Simulation summary

calcite-type manganese(II) carbonate by r2SCAN+U+rVV10 -> E_f -1.84 eV per atom; vs measured: formation enthalpy = -895 kJ/mol, or -1.86 eV/atom (298 K)